Computed values

- HfO2 in the polar orthorhombic Pca2_1 structure with Al replacing 12.5% and Ti replacing 6.25% of the cations, charge-balanced by vacancies on 3.12% of the O sites, no applied stress, one quasirandom Hf26Al4Ti2O62 supercell, single-domain homogeneous reversal, Pbcm-mediated, O crossing from one side of the cation planes to the other: r2SCAN+rVV10 (remark: not checked against measurements; the polar phase is strongly distorted) energy barrier for polarization reversal 168.0 meV per formula unit, energy of the polarization-reversed state with respect to the starting state, for a fixed dopant arrangement 38.1 meV per formula unit, ferroelectric polarization Ps along c, half of the total reversal 2P_s 84.2 μC/cm2
- polar orthorhombic (Pca21) ZrO2, (111) film at -3% biaxial strain, uniform polarization reversal with the polar and spacer layers swapping roles: DFT-PBEsol (remark: not checked against measurements) energy barrier for polarization reversal 20.9 meV per formula unit, ferroelectric polarization Ps along c, half of the total reversal 2P_s 60.5 μC/cm2
- polar orthorhombic (Pca21) HfO2 with Zr on 50% of the cation sites, with the dopants filling adjacent cation planes in turn, normal to the polar phase's c axis, stress-free, Hf16Zr16O64 cell, uniform polarization reversal through the tetragonal structure: DFT-PBEsol (remark: not checked against measurements) energy barrier for polarization reversal 58.4 meV per formula unit, energy of the polarization-reversed state with respect to the starting state, for a fixed dopant arrangement 0.0 meV per formula unit, ferroelectric polarization Ps along c, half of the total reversal 2P_s 54.4 μC/cm2
- polar orthorhombic (Pca21) HfO2 with Sc on 6.25% of the cation sites and Nb on 6.25% of the cation sites, no applied stress, one quasirandom Hf28Sc2Nb2O64 supercell, single-domain homogeneous reversal, Pbcm-mediated, O crossing from one side of the cation planes to the other: DFT (LDA) (remark: not checked against measurements) energy barrier for polarization reversal 155.3 meV per formula unit, energy of the polarization-reversed state with respect to the starting state, for a fixed dopant arrangement 0.9 meV per formula unit, ferroelectric polarization Ps along c, half of the total reversal 2P_s 67.2 μC/cm2
- polar Pca2₁ orthorhombic Hf0.5Zr0.5O2, unstressed, one Hf16Zr16O64 SQS, uniform polarization inversion, polar → tetragonal → reversed polar: DFT (LDA) (remark: not checked against measurements) energy barrier for polarization reversal 56.9 meV per formula unit, ferroelectric polarization Ps along c, half of the total reversal 2P_s 56.7 μC/cm2
- wurtzite AlN with B on 20.8% of the cation sites, stress-free, one quasi-random Al38B10N48 cell, uniform polarization reversal through the layered hexagonal structure: DFT-PBEsol (remark: not checked against measurements) energy barrier for polarization reversal 301.4 meV per formula unit, energy of the polarization-reversed state with respect to the starting state, for a fixed dopant arrangement 0.4 meV per formula unit
- polar orthorhombic Hf0.5Zr0.5O2 (space group 29) with a cation-site Ti fraction of 6.25%, (111) film, -2% biaxial strain, Hf15Zr15Ti2O64 SQS cell, homogeneous polarization switching with polar and spacer layers interchanged: DFT-r2SCAN (remark: not checked against measurements) energy barrier for polarization reversal 41.7 meV per formula unit, energy of the polarization-reversed state with respect to the starting state, for a fixed dopant arrangement -0.2 meV per formula unit, ferroelectric polarization Ps along c, half of the total reversal 2P_s 56.4 μC/cm2
- polar orthorhombic (Pca21) Hf0.5Zr0.5O2 with Al on 3.12% of the cation sites and F on 1.56% of the anion sites, stress-free, one quasi-random Zr16Hf15AlO63F cell, uniform polarization reversal through the tetragonal structure: DFT-PBEsol (remark: not checked against measurements) energy barrier for polarization reversal 50.8 meV per formula unit, energy of the polarization-reversed state with respect to the starting state, for a fixed dopant arrangement 9.7 meV per formula unit, ferroelectric polarization Ps along c, half of the total reversal 2P_s 50.8 μC/cm2
- yttrium-doped Hf0.5Zr0.5O2 in the polar Pca2_1 phase, Y on 6.25% of cation sites with compensating V_O on 1.56% of O sites, (111) thin film, in-plane biaxial strain +2%, one Hf15Zr15Y2O63 quasirandom supercell, homogeneous ferroelectric switching with the path passing through the tetragonal polymorph: r2SCAN+rVV10 (remark: not checked against measurements) energy barrier for polarization reversal 32.6 meV per formula unit, energy of the polarization-reversed state with respect to the starting state, for a fixed dopant arrangement 10.9 meV per formula unit, ferroelectric polarization Ps along c, half of the total reversal 2P_s 43.3 μC/cm2, out-of-plane spontaneous polarization 24.6 μC/cm2
- wurtzite AlN doped with 8.33% Sc on the cation sites, (0001) film, εxx = εyy = +3%, single SQS cell (Al44Sc4N48), lowest unconstrained switching pathway found, 48 f.u. switched: r2SCAN+rVV10 (remark: not checked against measurements) energy barrier for polarization reversal 70.5 meV per formula unit
- wurtzite AlN doped with 8.33% La on the cation sites, ε = 0% (biaxial), (0001) film, Al44La4N48 SQS supercell, collective wurtzite-to-wurtzite inversion via the layered-hexagonal geometry: DFT-PBEsol (remark: not checked against measurements) energy barrier for polarization reversal 408.5 meV per formula unit, energy of the polarization-reversed state with respect to the starting state, for a fixed dopant arrangement 0.9 meV per formula unit, ferroelectric polarization Ps along c, half of the total reversal 2P_s 126.1 μC/cm2
- antimony-doped ZrO2 in the polar Pca2_1 phase, Sb on 6.25% of cation sites with compensating V_O on 1.56% of O sites, unstressed, one Zr30Sb2O63 SQS, uniform polarization inversion, polar → tetragonal → reversed polar: r2SCAN+rVV10 (remark: not checked against measurements) energy barrier for polarization reversal 41.1 meV per formula unit, energy of the polarization-reversed state with respect to the starting state, for a fixed dopant arrangement 34.0 meV per formula unit, ferroelectric polarization Ps along c, half of the total reversal 2P_s 45.0 μC/cm2